DFT results

| crystal | symmetry | system | theory | remark | result | experiment |
|---|---|---|---|---|---|---|
| β-LiPb | - | - | PBE+D3(BJ) | - | average DOS within approximately ±0.2 eV of the Fermi level 0.337 states/eV per atom; average vF 14.11 10⁵ m/s; Hill shear modulus 14.48 GPa; Young's modulus (Voigt–Reuss–Hill average) 38.62 GPa; elastic tensor component C11 53.07 GPa; elastic tensor component C12 31.48 GPa | - |
| NaYF4 | R-3m | lattice parameters set to NaScF4 values | PBEsol | without LO-TO splitting | top zone-centre optical mode 482 cm^-1 | - |
| Nb7V | P2/m | uniaxial strain ε = +1.6% along [010] | PET-OMAD-S (machine-learned potential) | - | volume 17.0 Å³ per atom | - |
| Co2ZrTiO6 | R3 | - | SevenNet-l3i5 (machine-learned potential) | - | wavenumber of the lowest-lying optical phonon at the Brillouin zone centre (negative if imaginary) 126.2 cm^-1 | - |
| W5Mo | Cmmm | - | PBEsol | - | calculated energy gap 0.00 eV | - |
| Fe6GaSn | P4/mmm | - | PBEsol | - | cell length a 3.701 Å; lattice parameter c 7.229 Å; density ρ 8.777 g/cm^3; ⟨dNN⟩ 2.549 Å; minimum first-shell coordination distance d_min of Sn 2.617 Å; longest Sn bond length in the first coordination shell 2.649 Å | - |
| AgIn | P4/mmm | +3.6% biaxial strain parallel to (001) | PBE | without LO-TO splitting | top zone-centre optical mode 117 cm^-1 | - |
| MnFe4Co2 | Fmm2 | - | PBE | - | heat of formation 0.02 eV per atom | - |
| InAs | P63/mmc | - | PET-MAD-S 1.6 (machine-learned potential) | - | Debye temperature (elastic) 170.4 K | InAs (zinc blende, F-43m): Debye temperature 247 K |
| half-Heusler LiZnAs | F-43m | - | MACE-MPA-0 (machine-learned potential) | without LO-TO splitting | top zone-centre optical mode 311 cm^-1 | - |
| Sn4PtTe10 | P-3m1 | - | HSE06 | - | calculated energy gap 0.00 eV | - |
| EuTiO2S | P4/mmm | - | MACE-MPA-0 (machine-learned potential) | - | wavenumber of the lowest-lying optical phonon at the Brillouin zone centre (negative if imaginary) -192.8 cm^-1 | - |
| ZrPt3Si4 | Pm | +1.5% biaxial strain in the (001) plane | PBEsol | - | cell length a 5.773 Å; cell parameter along the b axis 3.678 Å; lattice parameter c 6.061 Å; density ρ 10.18 g/cm^3; ⟨dNN⟩ 2.472 Å; minimum first-shell coordination distance d_min of Pt 2.406 Å | - |
| SnGe2Te2Se | P1 | - | HSE06@PBE | - | calculated energy gap 0.51 eV | - |
| Ru2HgSi | P4/mmm | uniaxial strain ε = -2.4% along [110] | PET-MAD-S 1.6 (machine-learned potential) | - | E_strained − E_unstrained 4.687 meV/atom; longitudinal stress in uniaxial tension (+) or compression (−) -4.367 GPa | - |
| Ba2ZrTiO6 | P4/mmm | - | PBE | - | volume 14.3 Å³ per atom | - |